| Compound | Space group | System | Method | Remark | Result |
|---|---|---|---|---|---|
| 5-layer stack of BN in Ab Ca Bc Ca Ab stacking | - | sites lettered from the bottom, anions in capitals | DFT-LDA | not checked against measurements; the LDA lacks long-range dispersion | binding energy per interface between layers 10.29 meV Å⁻² |
| layered h-ZnO (constrained to planar sheets) | - | clamped to the wurtzite phase's (0001) plane at +1% biaxial strain | DFT-LDA | not checked against measurements | film energy relative to the wurtzite-type film 214.3 meV per formula unit |
| Al3 Ni5 | Cmmm, orthorhombic | point defect V$_{\mathrm{Al}}$, the 2b Al site, with the a axis shorter than b | PBEsol + defect scattering theory | not checked against measurements | isotropic average of the dilute-limit defect resistivity per at.% 12.3 μΩ cm per at.% |
| amorphous oxide with a metal composition of In:Ga:Zn = 2:2:1 | - | O atom (bonded to 2 In and 2 Ga at 1.86 to 2.31 Å), defect-free, quenched sample 3 | r2SCAN with semicore states | such values missed their lab check; a learned potential made the glass | ¹⁷O QCC (C_Q) 3.05 MHz |